Simulation summary

methyl-functionalized amorphous SiO₂ (model of SiOCH) with 2.8 Si-CH₃/nm² and 1.4 OH/nm², reaction O-H* + SiMe2Cl2 → O-SiMe2Cl* + HCl (SiMe2Cl2 = dichlorodimethylsilane), 1.45 nm² supercell, gas pressure 10 Pa by transition-state theory on rev-vdW-DF2//r2SCAN+rVV10 (remark: not checked against measurements; one patch of a glass that a learned potential made; the slab may have a lower form) → Ea for desorption of the gaseous product (Arrhenius, 250 °C) 0.20 eV, base-10 logarithm of the product desorption rate constant in s⁻¹ at 250 °C 12.7
amorphous HfO2 with 6.7 OH per nm², reaction C4H10O3P* + H2O → BuPO3H2 + OH* at a full inhibitor layer of butylphosphonic acid (bound by BuPO3H2 + OH* → PC4H10O3* + H2O; 3.3 per nm²), 1.19 nm² cell, gas at 10 Pa by transition-state theory on r2SCAN+rVV10 (remark: this method missed its lab check on layers' densities and losses; one patch of a glass that a learned potential made) → Ea for desorption of the gaseous product (Arrhenius, 250 °C) 2.25 eV, log₁₀ of the Arrhenius prefactor for desorption of the gaseous reaction product, in s⁻¹, at 250 °C 21.3, base-10 logarithm of the product desorption rate constant in s⁻¹ at 250 °C -0.3
a-Si₃N₄ with an areal density of 4.3 per nm² for NH₂ and 4.3 per nm² for NH, reaction N-H* + Ge2H6 → N-GeH3* + GeH4, 1.16 nm² supercell, gas pressure 10 Pa by transition-state theory on optB88-vdW//r2SCAN+rVV10 (remark: not checked against measurements; its edge-sharing tetrahedra may be unusually reactive; one patch of a glass that a learned potential made; the slab has a lower form) → Ea for desorption of the gaseous product (Arrhenius, 250 °C) 0.26 eV, base-10 logarithm of the product desorption rate constant in s⁻¹ at 250 °C 12.0
amorphous Al2O3 with 7.2 OH per nm², reaction [C6H5S]* + MoO2Cl2 → Cl* + [C6H5S]MoO2Cl at a full inhibitor layer of benzenethiol (bound by PhSH + OH* → C6H5S* + H2O; 2.7 per nm²), 1.11 nm² cell, gas at 10 Pa by transition-state theory on rev-vdW-DF2//r2SCAN+rVV10 (remark: not checked against measurements; one patch of a glass that a learned potential made; the slab has a lower form; with estimated vibrations) → Ea for desorption of the gaseous product (Arrhenius, 400 °C) 0.82 eV, base-10 logarithm of the product desorption rate constant in s⁻¹ at 400 °C 12.2